Task: estimate the r2SCAN meta-GGA result for YRuVO$_6$ (Cccm).
Answer: V/N 12.0 Å3/atom

Q: What does r2SCAN meta-GGA give for Nb4Ge3 (Pbam)?
A: The V/N is 16.6 Å3/atom.

Task: estimate the r2SCAN meta-GGA result for Nd$_2$Tb$_4$O$_8$(O$_2$) (Cm).
Answer: V/N 14.2 Å3/atom

Task: estimate the r2SCAN+rVV10 result for Ag$_4$CoS$_3$ (Pc).
Answer: V/N 17.8 Å3/atom

Task: estimate the r2SCAN meta-GGA result for K$_4$Ti$_2$ZnAs$_4$ (P-42m).
Answer: V/N 27.1 Å3/atom

Q: What does r2SCAN meta-GGA give for Ag$_2$Hf$_2$O$_5$ (P-1) (no spin)?
A: The V/N is 14.9 Å3/atom.

Q: What does r2SCAN meta-GGA give for Ga$_2$AlB$_3$ (P-3)?
A: The V/N is 12.2 Å3/atom.

Task: estimate the r2SCAN+rVV10 result for Ti$_4$CO$_2$ (Pmmm) (no spin).
Answer: V/N 10.8 Å3/atom

Q: What does r2SCAN+rVV10 give for InSb3 (R-3m)?
A: The V/N is 29.3 Å3/atom.

Q: What does r2SCAN meta-GGA give for ScGe$_3$N$_5$ (P2$_1$/m)?
A: The V/N is 12.2 Å3/atom.

Q: What does r2SCAN meta-GGA give for NaFeSe2 (Fddd)?
A: The V/N is 26.2 Å3/atom.

Q: What does r2SCAN meta-GGA give for Ti$_4$Cr$_2$C$_5$As (P6$_3$/mmc)?
A: The V/N is 10.8 Å3/atom.

Task: estimate the r2SCAN meta-GGA result for LaAlZrO5 (C2).
Answer: V/N 11.5 Å3/atom

Q: What does HSEsol give for LiCu$_3$SiTe$_4$ (P222$_1$)?
A: The V/N is 23.3 Å3/atom.

Task: estimate the r2SCAN+rVV10 result for Hf$_6$AlP$_2$ (P-62c).
Answer: V/N 18.4 Å3/atom

Task: estimate the r2SCAN meta-GGA result for Mn$_3$CoRu$_4$ (P-3m1).
Answer: V/N 13.2 Å3/atom

Task: estimate the r2SCAN+rVV10 result for ZnGa$_2$As$_2$ (Pmn2$_1$).
Answer: V/N 21.0 Å3/atom

Q: What does r2SCAN+rVV10 give for Mg3SiPN5 (P21/c)?
A: The V/N is 10.7 Å3/atom.

Q: What does r2SCAN+rVV10 give for Sb$_2$Se$_2$S (Pnma)?
A: The V/N is 27.0 Å3/atom.

Task: estimate the r2SCAN+U result for SrY$_2$NiO$_5$ (P4/mbm).
Answer: V/N 12.7 Å3/atom

Q: What does r2SCAN meta-GGA give for TiGeRuO$_6$ (P2$_1$/c)?
A: The V/N is 10.1 Å3/atom.

Q: What does r2SCAN meta-GGA give for Zn$_2$Ga$_3$Ge$_5$ (P-3m1)?
A: The V/N is 21.0 Å3/atom.

Task: estimate the r2SCAN meta-GGA result for BaLa$_3$As$_3$S (P4/nmm).
Answer: V/N 30.6 Å3/atom

Q: What does r2SCAN meta-GGA give for TiMnH (P4/mmm)?
A: The V/N is 10.6 Å3/atom.